Simulation summary

orthorhombic silver sulfate (Fddd, no. 70), Li<sub>Ag</sub> defect, growth conditions giving the lowest defect formation energy by r²SCAN with HSE06 band edges => formation energy (E<sub>F</sub> = E<sub>g</sub>/2) 0.35 eV
wurtzite aluminum antimonide, Ti<sub>Al</sub> defect, growth conditions giving the lowest defect formation energy by r²SCAN+rVV10 with HSE06 band edges => formation energy (E<sub>F</sub> = E<sub>g</sub>/2) 1.71 eV
AgAsIn<sub>2</sub>S<sub>2</sub> (I-4m2, no. 119), Ag<sub>In</sub> defect, growth conditions giving the lowest defect formation energy by r²SCAN+rVV10 with HSE06 band edges (remark: further charges may be stable) => formation energy (E<sub>F</sub> = E<sub>g</sub>/2) 1.62 eV
β-indium sulfide, P<sub>S</sub> defect, Wyckoff site 16h, x = 0, y = 0.02, z = 0.41, growth conditions giving the lowest defect formation energy by r²SCAN with HSE06 band edges => formation energy (E<sub>F</sub> = E<sub>g</sub>/2) 1.27 eV